First-principles data

gaseous Cu(acac)(C2H4), name: (acetylacetonato)(ethylene)copper
functional: binary-encounter-Bethe (BEB) theory on G0W0 levels//ωB97X-D3(BJ)
remark: not checked against measurements
total electron-impact ionization cross section at 10 eV: 0.457 Å²
total electron-impact ionization cross section at 12 eV: 1.33 Å²
total electron-impact ionization cross section at 15 eV: 3.36 Å²
total electron-impact ionization cross section at 20 eV: 8.24 Å²
total electron-impact ionization cross section at 30 eV: 15.8 Å²
total electron-impact ionization cross section at 50 eV: 22.7 Å²

gaseous NiH(dmamp), name: (1-dimethylamino-2-methyl-2-propoxo)hydridonickel
functional: binary-encounter-Bethe (BEB) theory on Hartree-Fock orbitals with an ωB97M-V threshold
remark: not checked against measurements; its ionization threshold is unsure
total electron-impact ionization cross section at 10 eV: 0.151 Å²
total electron-impact ionization cross section at 12 eV: 0.642 Å²
total electron-impact ionization cross section at 15 eV: 2.13 Å²
total electron-impact ionization cross section at 20 eV: 6.13 Å²
total electron-impact ionization cross section at 30 eV: 12.6 Å²
total electron-impact ionization cross section at 50 eV: 18.8 Å²

gaseous Rh(OH), name: hydroxorhodium
functional: binary-encounter-Bethe (BEB) theory on Hartree-Fock orbitals with an ωB97M-V threshold
remark: not checked against measurements
total electron-impact ionization cross section at 10 eV: 0.126 Å²
total electron-impact ionization cross section at 12 eV: 0.579 Å²

gaseous PbBr3, name: lead tribromide
functional: binary-encounter-Bethe (BEB) theory on G0W0 levels//ωB97X-D3(BJ)
remark: not checked against measurements; too low, as an outer core shell is left out
total electron-impact ionization cross section at 10 eV: 0.0448 Å²
total electron-impact ionization cross section at 12 eV: 1.08 Å²
total electron-impact ionization cross section at 15 eV: 4.46 Å²
total electron-impact ionization cross section at 20 eV: 9.00 Å²
total electron-impact ionization cross section at 30 eV: 14.2 Å²
total electron-impact ionization cross section at 50 eV: 17.2 Å²

gaseous SnCl2(AsH3), name: (arsine)dichlorotin
functional: binary-encounter-Bethe (BEB) theory on G0W0 levels//ωB97X-D3(BJ)
remark: not checked against measurements
total electron-impact ionization cross section at 10 eV: 0.157 Å²
total electron-impact ionization cross section at 12 eV: 1.14 Å²
total electron-impact ionization cross section at 15 eV: 3.92 Å²
total electron-impact ionization cross section at 20 eV: 8.40 Å²
total electron-impact ionization cross section at 30 eV: 13.7 Å²
total electron-impact ionization cross section at 50 eV: 17.0 Å²

gaseous SeOBr, name: bromooxoselenium
functional: binary-encounter-Bethe (BEB) theory on G0W0 levels//ωB97X-D3(BJ)
remark: not checked against measurements
total electron-impact ionization cross section at 10 eV: 0.0329 Å²
total electron-impact ionization cross section at 12 eV: 0.372 Å²
total electron-impact ionization cross section at 15 eV: 1.61 Å²
total electron-impact ionization cross section at 20 eV: 3.84 Å²
total electron-impact ionization cross section at 30 eV: 6.74 Å²
total electron-impact ionization cross section at 50 eV: 9.02 Å²

gaseous InBr2, name: indium dibromide
functional: binary-encounter-Bethe (BEB) theory on G0W0 levels//ωB97X-D3(BJ)
remark: not checked against measurements
total electron-impact ionization cross section at 10 eV: 0.134 Å²
total electron-impact ionization cross section at 12 eV: 1.06 Å²
total electron-impact ionization cross section at 15 eV: 3.46 Å²
total electron-impact ionization cross section at 20 eV: 6.70 Å²
total electron-impact ionization cross section at 30 eV: 10.3 Å²
total electron-impact ionization cross section at 50 eV: 12.8 Å²

gaseous AsMe2Ph, name: dimethyl(phenyl)arsine
functional: binary-encounter-Bethe (BEB) theory on Hartree-Fock orbitals with an ωB97M-V threshold
remark: not checked against measurements
total electron-impact ionization cross section at 10 eV: 0.670 Å²
total electron-impact ionization cross section at 12 eV: 1.91 Å²
total electron-impact ionization cross section at 15 eV: 4.21 Å²

gaseous GeCl3, name: trichlorogermyl radical
functional: binary-encounter-Bethe (BEB) theory on G0W0 levels//ωB97X-D3(BJ)
remark: not checked against measurements
total electron-impact ionization cross section at 10 eV: 0.0110 Å²
total electron-impact ionization cross section at 12 eV: 0.185 Å²
total electron-impact ionization cross section at 15 eV: 1.87 Å²
total electron-impact ionization cross section at 20 eV: 5.28 Å²
total electron-impact ionization cross section at 30 eV: 9.68 Å²
total electron-impact ionization cross section at 50 eV: 12.9 Å²

gaseous SeH(NEtMe), name: (ethylmethylamido)hydridoselenium
functional: binary-encounter-Bethe (BEB) theory on G0W0 levels//ωB97X-D3(BJ)
remark: not checked against measurements
total electron-impact ionization cross section at 10 eV: 0.363 Å²
total electron-impact ionization cross section at 12 eV: 1.15 Å²
total electron-impact ionization cross section at 15 eV: 2.92 Å²
total electron-impact ionization cross section at 20 eV: 6.58 Å²
total electron-impact ionization cross section at 30 eV: 11.7 Å²
total electron-impact ionization cross section at 50 eV: 15.6 Å²